Simulation summary

Within DFT-r2SCAN, B1 Ca2 Ir2 Zn2 (space group I4/mmm, tetragonal) is found to have a ρ of 7.66 g cm⁻³, a cohesive energy of 4.41 eV atom⁻¹ and a D(EF) of 0.33 per eV per atom.
Within DFT-PBE, Li4 O5 Te1 (space group P-1, triclinic) is found to have a ρ of 4.09 g cm⁻³, a ΔE vs. competing phases of -31 meV atom⁻¹ and a cohesive energy of 4.18 eV atom⁻¹.
sodium ozonide (space group Imm2, orthorhombic) was studied in DFT-r2SCAN, where its ρ equals 2.26 g cm⁻³, its ΔE vs. competing phases equals 31 meV atom⁻¹ and its cohesive energy equals 3.02 eV atom⁻¹.
Na2 O6 Tc1 W1 (space group R3, rhombohedral) was studied in r²SCAN+rVV10, where its ρ equals 5.70 g cm⁻³, its ΔE vs. competing phases equals 78 meV atom⁻¹ and its cohesive energy equals 5.53 eV atom⁻¹.
titanium sesquisulfide (space group R-3, rhombohedral) was studied in DFT-r2SCAN, where its ρ equals 3.59 g cm⁻³, its ΔE vs. competing phases equals 20 meV atom⁻¹, its cohesive energy equals 5.27 eV atom⁻¹ and its D(EF) equals 0.61 per eV per atom. Measurements on Ti2S3 (cubic, Fd-3m) find a density of 3.584 g/cm³.
Au4 Hg2 S3 (space group Ibam, orthorhombic) was studied in r²SCAN+rVV10, where its ρ equals 10.75 g cm⁻³, its ΔE vs. competing phases equals 63 meV atom⁻¹ and its cohesive energy equals 2.95 eV atom⁻¹.
Within DFT-PBE, Bi1 K3 O4 (space group P2/c, monoclinic) is found to have a ρ of 4.47 g cm⁻³, a ΔE vs. competing phases of 15 meV atom⁻¹ and a cohesive energy of 3.49 eV atom⁻¹.
perovskite CaNiH3 was studied in DFT-r2SCAN, where its ρ equals 3.94 g cm⁻³, its cohesive energy equals 3.27 eV atom⁻¹ and its D(EF) equals 0.163 per eV per atom.
Cr2 Mo1 O8 V1 (space group C2, monoclinic) was studied in r²SCAN+U, where its ρ equals 5.11 g cm⁻³ and its ΔE vs. competing phases equals 26 meV atom⁻¹.
Within DFT-PBE, bismuth monobromide (space group C2/m, monoclinic) is found to have a ρ of 5.85 g cm⁻³, a ΔE vs. competing phases of 28 meV atom⁻¹ and a cohesive energy of 2.44 eV atom⁻¹.
ordered Ta0.5Nb0.5S2 (space group Pm, monoclinic) was studied in optB86b-vdW, where its ρ equals 5.75 g cm⁻³, its ΔE vs. competing phases equals 2 meV atom⁻¹ and its D(EF) equals 0.73 per eV per atom.
NaCl-type indium(III) arsenide was studied in DFT-PBE, where its ρ equals 6.64 g cm⁻³, its ΔE vs. competing phases equals 200 meV atom⁻¹, its cohesive energy equals 2.68 eV atom⁻¹ and its D(EF) equals 0.63 per eV per atom. Measurements on InAs (F-43m) find a cohesive energy of 3.1 eV per atom (298 K). Measurements on InAs (cubic, F-43m) find a density of 5.67 g/cm³ (298 K).